Simulation summary

Calculations on TiCl4 adsorbed on Si-terminated C54-TiSi2(111) precovered with 17.6 H per nm² (1.36 nm² cell) with RPBE//rev-vdW-DF2 (remark: the layer has a lower arrangement that the search missed; the search may have missed a lower arrangement of the layer; may include a further rebuilding of the surface; a rough estimate, and no saddle; the path's top lies elsewhere) yield an energy cost of forcing the molecule through the layer, with respect to the gas of 1.42 eV.
With ωB97M-V with measured sublimation enthalpies and rev-vdW-DF2's formation energy of the solid, we obtain for the reaction 3 NiCp(NO)(g) + AlCl3(g) → Ni3Al(s) + 6 C2H2(g) + 3 CO(g) + 3/2 N2(g) + 3 HCl(g) (remark: this method missed its lab check) a reaction enthalpy at 298 K of 4.20 eV.
Calculations on OH adsorbates on θ-CuAl2(101) with Al/Cu termination (1.41 nm² of surface per periodic cell) with rev-vdW-DF2 (remark: the surface itself rearranges; at best metastable in rev-vdW-DF2; lies above a mixture of thinner and denser layers in rev-vdW-DF2; may be far too high, as forms that rebuild the surface were set aside) yield a Φ at 10.7 adsorbates per nm² of 3.55 eV, an average Bader charge per adsorbate at a coverage of 10.7 nm⁻² of -0.90 e, a Φ at 11.4 adsorbates per nm² of 3.43 eV and an average Bader charge per adsorbate at a coverage of 11.4 nm⁻² of -0.88 e.
With r²SCAN on HSE06 geometries, we obtain for the Ag_{Hf} defect in baddeleyite-type hafnium oxide (charge -2, spin 1/2, about C1 symmetry, nucleus: O with 2 Hf at 1.99 to 2.06 Å and 1 Ag at 2.06 Å, 2.06 Å from the atom with the most spin) (remark: in a test radical the isotropic part was over 25% off the all-electron value) a ¹⁷O isotropic hyperfine coupling constant of -67.0 MHz and an axial component of the ¹⁷O hyperfine tensor, (A∥ − A_iso)/2 of -23.9 MHz.
With rev-vdW-DF2//r²SCAN+rVV10, we obtain for the ligand transfer F* + WCl6 → Cl* + WFCl5, which hands Cl to a top Hf atom (originally bonded to 6 F) on HfF4(100) (1.52 nm² cell) (remark: r2SCAN+rVV10 missed its lab check on barriers; a more strongly bound state lies off this path) an E_a,overall (largest rise from any state to a later one, incl. desorption) of 0.81 eV.
Calculations on the etch step Br2(g) → Br (on 1 S) + Br (on 2 Zn) (Br2 breaking its Br-Br bond) on bare zinc-blende ZnS(110) (simulation cell with a 1.22 nm² cross-section parallel to the surface) with r²SCAN+rVV10 yield a Br-Br interatomic distance at the saddle point, a bond the reaction breaks of 3.85 Å and a minimum possible magnitude of the TS imaginary frequency of 46 cm-1.
Calculations on Nb7B4C4 (space group Immm) (r2SCAN structure, axes a < b < c) with r²SCAN with spin–orbit coupling + Boltzmann transport with a constant mean free path (remark: the same calculation in r2SCAN missed its lab check; so anisotropic that a polycrystal's value can lie far from the mean) yield a normal Hall coefficient at 295 K (low field along a, negative for n-type conduction) of -6.27 ×10⁻¹⁰ m³/C, a low-field Hall coefficient R_0 for H ∥ b at T = 295 K of -7.21 ×10⁻¹⁰ m³/C, a weak-field ordinary Hall constant at 295 K for a c-axis field (positive if hole-like) of -2.75 ×10⁻¹⁰ m³/C and a direction-averaged initial slope dρ_H/dB of the ordinary Hall resistivity at 295 K (negative if electron-like) of -5.41 ×10⁻¹⁰ m³/C.
Calculations on one impact of a neutral 35 eV Ar atom on clean TiN(100) surface (normal incidence, aimed 0.1 Å from the highest Ti atom, along a line passing 0.10 Å from Ti 0.2 Å below the top and 0.10 Å from N 2.2 Å below the top, slab at 0 K, depths measured down from the host's highest atom, negative above it) with r²SCAN molecular dynamics (remark: one trajectory, not a mean) yield a potential energy change at 37.7 fs of 16.13 eV, a potential energy change at 55.4 fs of 18.98 eV, a potential energy change at 71.8 fs of 20.69 eV, a potential energy change at 88.1 fs of 17.62 eV, a potential energy change at 104.8 fs of 14.87 eV and a potential energy change at 119.7 fs of 10.58 eV.
With LAK on r²SCAN geometries, we obtain for an O atom (bonded to 1 In, 1 Ga and 1 Zn; 2.36 Å from the defect) at an O vacancy (charge +2; the missing O was bonded to 2 In and 1 Ga; nearest metals Ga at 2.1 Å, In at 2.2 Å, In at 2.3 Å, In at 3.2 Å and Zn at 3.3 Å) in amorphous 3:1:1 indium-gallium-zinc oxide (remark: such values missed their lab check; a learned potential made the glass; includes a lasting rearrangement of the glass) a ¹⁷O C_Q of 5.14 MHz.
Calculations on the reaction Hf(N(CH3)2)2Cp(NH)* + H* → Hf(N(CH3)2)Cp(NH)* + HN(CH3)2* on Hf/N-terminated HfN(100) with r²SCAN+rVV10//rev-vdW-DF2 (remark: this method puts whole depositions too far uphill) yield a reaction energy with each species adsorbed separately of 0.65 eV.
With spin-polarized r²SCAN+rVV10 on geometries relaxed without spin, we obtain for the RuO2/o-Hf0.5Zr0.5O2/RuO2 stack in short circuit ((001)-oriented Pca2_1 film, O-terminated (100) electrodes) (8 cation planes thick, ordered alloy, rutile RuO2 strained to fit the film, abrupt single-domain model, polarization counted from cubic fluorite, with 1 O added for each outermost cation at its top interface, polarized away from the top interface) (remark: the same calculation in HSE06 missed its lab check; sensitive to spin) an electron barrier height for polarization directed away from the interface of 3.92 eV, an electron barrier height for polarization directed toward the interface of 1.98 eV, a hole barrier Φ_h at the interface with negative bound polarization charge of 0.68 eV and a Schottky barrier for holes Φ_Bp (P toward the contact) of 2.63 eV.
Calculations on the etch step (*O)3SiF + HCl(g) → (*O)2SiClF + *OH (HCl breaking the Si-O back bond) on α-quartz SiO2(10-10) with 7.6 vicinal silanols per nm² (computational cell spanning 1.31 nm² in the surface plane) with HSE06-D3(BJ)//r²SCAN+rVV10 with a CCSD(T) cluster correction (remark: not checked against measurements) yield an E_ads = E(surface + reactant) − E(surface) − E(reactant) of -0.49 eV and an E(product) − E(separated reactants) of 0.33 eV.
With PBEsol ΔSCF on r²SCAN+rVV10 geometries, we obtain for a surface Cu atom (bonded to H and 9 Cu, and to C of the adsorbate; 0.4 Å above the adsorbate-free surface's top heavy atom) beside the adsorbed product of the step C5H5* → C5H4* + H* (earlier: Cp is adsorbed alone) on clean Cu(111) (surface coverage 1.14 nm⁻²) (remark: its lab check passed, but had no case like this; the product may have lower forms) a Cu 2p3/2 core-level binding energy (CLBE, Fermi-level reference, aligned to one measured peak) of 932.63 eV and a Cu 2p3/2 core-level shift with respect to the substrate line of -0.18 eV.
Calculations on the reaction Ir(CH2CHCHCH2)(Cp)* + O* → Ir(CH2CHCHCH)(Cp)* + OH* on Ir(100) with rev-vdW-DF2 (remark: this method missed its lab check; the path may rise further; a lower path, on which other bonds change too, may exist; only an estimate, as no saddle converged) yield an activation energy relative to the separately adsorbed reactants of 0.61 eV.
Calculations on cleavage on the (111) plane of BP (space group F-43m) (cut between atomic planes 1.96 Å apart, with B outermost on one side and P on the other, reconstructed in a cell of 3.21 × 5.55 Å) with r2SCAN (remark: not checked against measurements; may depend on the slab's thickness) yield a relaxed work of separation W_sep for the lowest-energy structure found with r2SCAN (both surfaces combined) of 4.74 J m⁻².
With PBEsol on HSE06 geometries, we obtain for Sn_{Ga}-V_{Ga} in wurtzite gallium nitride (space group P6_3mc, #186) (charge +1, spin 3/2, about Cs symmetry, nucleus: Ga with 4 N at 1.93 to 1.95 Å, 1.93 Å from the atom with the most spin, mean of 2 alike, the lower in isotropic coupling's size of 2 such) (remark: the ground state is unsure) a ⁶⁹Ga quadrupolar coupling constant C_Q of 10.3 MHz and a net spin within the atom's Voronoi cell of -0.002 electrons.
Calculations on BHOC(CH3)(CHC(CH3)(O))* → acac* + BH* on Pt(111) (acac: acetylacetonate) with rev-vdW-DF2 (remark: this method missed its lab check) yield a transition-state energy relative to the adsorbed reactant of 1.07 eV.
With LDA, we obtain for Ga-substituted perovskite BaTiO3 (1 Ga_Ti + 1 H_i per 8 f.u.) (lowest-energy config. found, stress = 0, SG P1, pseudocubic a ≤ b ≤ c) (remark: the same calculation in PBEsol on the r2SCAN+rVV10 structure missed its lab check) an aa component of the electronic dielectric tensor of 6.09, a clamped-ion permittivity along the b axis of 5.94 and an optical-frequency dielectric constant for E ∥ c of 5.76.
Calculations on the aqueous cleavage of the Zr-O bond of Zr(OSiH3)2(OH)-OSiH3 (a cluster model of a silicate of Zr) by HCl (3 further explicit waters, etchant at 1 mol/L, its parts already together, a path on which the metal first binds the new group) with LC-ωPBE-D3(BJ)/SMD//B3LYP-D4 (remark: this method missed its lab check; includes the metal's uptake of water; the metal may hold too few waters; forms with a further bridge, which can be much lower, were left out) yield a relative free energy of the product complex (PC) at 25 °C, with the sum of the isolated reactants set to zero of -41.9 kJ mol⁻¹.
With r²SCAN on HSE06 geometries, we obtain for Cl_{O}-Mg_{Zr} in m-zirconia (charge 0, spin 1/2, on the O site with 3 Zr at a mean 2.09 Å, about C1 symmetry, nucleus: Zr with 7 O at 2.09 to 2.21 Å and 1 Cl at 3.26 Å, 2.14 Å from the atom with the most spin) (remark: this charge is never the stable one; the isotropic part lacks core polarization; in a test radical the isotropic part was over 25% off the all-electron value) an axial hyperfine parameter b of ⁹¹Zr (defined by A∥ = a + 2b) of -0.58 MHz.
With DD-PBE0 on HSE06 geometries, we obtain for N_{C}-Ti_{Si} in 4H-silicon carbide (4H polytype, charge 0, spin 1/2, on the hexagonal site of C and the quasi-cubic site of Si, about Cs symmetry, nucleus: Ti with 3 C at 2.01 to 2.13 Å and 1 N at 2.11 Å, part of the defect and with the most spin) a net spin within the atom's Voronoi cell of 0.813 electrons.
With ωB97X-D3(BJ), we obtain for the first-order saddle point on the gas-phase ligand-exchange pathway from WO(C2H5)F3 + Zn(C2H5)2 to WO(C2H5)2F2 + Zn(C2H5)F (on the singlet potential energy surface) a r_Zn–F (forming bond) of 2.42 Å and a MBO(Zn···F) for the bond being formed of 0.09.
Calculations on the gas-phase reaction Mo(CH2CHCH2)Cp(CO)2 + AlH(CH3)2 → MoHCp(CO)2 + Al(CH2CHCH2)(CH3)2 with transition-state theory with Eckart tunneling on PW6B95-D3(BJ)//ωB97X-D3(BJ) (remark: not checked against measurements) yield a log10 of the high-pressure-limit rate constant (cm³ molecule⁻¹ s⁻¹) at 100 °C of -26.1, a log10 of the high-pressure-limit rate constant (cm³ molecule⁻¹ s⁻¹) at 200 °C of -22.7, a log10 of the high-pressure-limit rate constant (cm³ molecule⁻¹ s⁻¹) at 300 °C of -21.3 and a log10 of the high-pressure-limit rate constant (cm³ molecule⁻¹ s⁻¹) at 400 °C of -20.4.
With r2SCAN, we obtain for the Sb_{Si} defect in cobalt disilicide (space group Fm-3m, #225) (rich limits from the elemental reference phases or the onset of spontaneous vacancy formation, neglecting secondary compound phases) (remark: not checked against measurements) a Sb impurity formation energy in the Co-rich limit, referenced to bulk Sb of 1.12 eV and a Sb impurity formation energy in the Si-rich limit, referenced to bulk Sb of 1.73 eV.